Calculated properties

Formula  Symmetry  Functional  Result  experimental value
AuCu3-type Pd<sub>3</sub>La  -  r²SCAN  ρ<sub>ph</sub>(300 K) along the best-conducting direction (r2SCAN) 7.79 μΩ·cm  -
beta-PdH  -  r²SCAN  D<sub>calc</sub> 10.34 g cm⁻³; crystal binding energy relative to isolated atoms 3.28 eV atom⁻¹; electronic DOS g(E<sub>F</sub>) 0.22 per eV per atom  cohesive energy = 3.29 eV per atom
RbBa3Bi4O12  Im-3m  r²SCAN  ratio of the second-largest to the largest principal plasma energy 1; imaginary part of the interband dielectric function averaged over 800–2500 nm 1.1; mean absorption cross section per unit volume of a small sphere in water at wavelengths from 700 to 1350 nm 42.2 μm² per μm³; mean absorption cross section per unit volume of a small sphere in water at wavelengths from 400 to 700 nm 7.9 μm² per μm³  -
AlCo<sub>2</sub>B<sub>2</sub>  No. 65  PBEsol  volume per atom 8.8 Å^3/atom  -
CoLaBN  No. 129  r²SCAN  ρ(300 K) 32.3 μΩ·cm  -
In<sub>2</sub>HgSe<sub>4</sub>  No. 115  HSE06+D3  magnetic moment 0.00 μ_B/atom  -
ZrHfSc<sub>2</sub>N<sub>4</sub>  No. 123  PBEsol, harmonic  lowest Γ-point optical phonon frequency (PBEsol, negative if imaginary) 175 cm-1; ω<sub>max</sub>(Γ) (PBEsol, no NAC) 524 cm-1; PBEsol frequency of the softest cell-doubling mode (negative values denote imaginary modes) 122 cm-1; GGA-PBEsol frequency of the leading phonon instability (negative, 0 if absent) 0 cm-1; PBEsol highest phonon frequency ω<sub>max</sub> 606 cm-1; ⟨ω<sub>ph</sub>⟩ from PBEsol 363 cm-1  -
MgPt  Pm-3m  r²SCAN  solar absorptivity of a planar surface 25 %; LSPR quality factor −ε′/ε″ (λ = 633 nm) 0.78; 633 nm reflectivity 68 %; light transmittance τ<sub>v</sub> of a layer of thickness 10 nm under daylight illumination 26 %  -